Y4Ru4O13F (Imm2); r²SCAN; density: 6.22 g/cm³; cohesive energy: 6.10 eV/atom
Sr5Bi3O12 (P-1); r²SCAN; density: 6.75 g/cm³; energy above competing phases: 8 meV/atom; cohesive energy: 4.64 eV/atom; states at Fermi level: 0.14 per eV per atom
YTiSbO6 (P-31c); r²SCAN; density: 5.23 g/cm³; energy above competing phases: 19 meV/atom; cohesive energy: 5.97 eV/atom
K3O(NO2) (I4cm); r²SCAN; density: 2.24 g/cm³; energy above competing phases: 22 meV/atom; cohesive energy: 3.34 eV/atom
NdIrIn2 (Cmcm); r²SCAN; density: 10.32 g/cm³; energy above competing phases: -9 meV/atom; states at Fermi level: 0.61 per eV per atom
YMoB3 (P21/m); r²SCAN; density: 6.27 g/cm³; energy above competing phases: -39 meV/atom; cohesive energy: 6.31 eV/atom; states at Fermi level: 0.20 per eV per atom
antiperovskite Y3SnC; r²SCAN; density: 5.66 g/cm³; energy above competing phases: -33 meV/atom; cohesive energy: 5.43 eV/atom; states at Fermi level: 0.44 per eV per atom
La2Ga2Si (Cmcm); r²SCAN+rVV10; density: 6.07 g/cm³; energy above competing phases: 8 meV/atom; cohesive energy: 4.68 eV/atom; states at Fermi level: 0.47 per eV per atom